Computed values

compound, space group, case, method, ρph(77 K) from Ziman's resistivity formula [micro-ohm cm]
orthorhombic La4GeTe3, "Cmmm, orthorhombic", -, "the Boltzmann equation for a metal (r2SCAN, scaled by Ziman's formula, with PBEsol's spin-orbit correction)", 7.22
tetragonal LiHg2, "I4/mmm, tetragonal", -, "the Boltzmann equation for a metal (r2SCAN, scaled by Ziman's formula, with PBEsol's spin-orbit correction)", 4.15
hexagonal CaLaPt2P2, "P-6m2, hexagonal", spin-orbit: if heavy, "the Boltzmann equation for a metal (r2SCAN, scaled by Ziman's formula, with PBEsol's spin-orbit correction)", 3.71
YHf2N3, P-3m1, -, "the Boltzmann equation for a metal (r2SCAN, scaled by Ziman's formula, with PBEsol's spin-orbit correction)", 1.61
MAX-phase Hf2GeC, -, -, "the Boltzmann equation for a metal (r2SCAN, scaled by Ziman's formula, with PBEsol's spin-orbit correction)", 5.46
tetragonal Y4HfN4, "I4/m, tetragonal", -, "the Boltzmann equation for a metal (r2SCAN, scaled by Ziman's formula, with PBEsol's spin-orbit correction)", 4.18
cubic TiTa2Mo, "F-43m, cubic", spin-orbit: if heavy, "the Boltzmann equation for a metal (r2SCAN, scaled by Ziman's formula, with PBEsol's spin-orbit correction)", 5.07
orthorhombic tantalum monoboride, "Cmcm, orthorhombic", -, "the Boltzmann equation for a metal (r2SCAN, scaled by Ziman's formula, with PBEsol's spin-orbit correction)", 1.11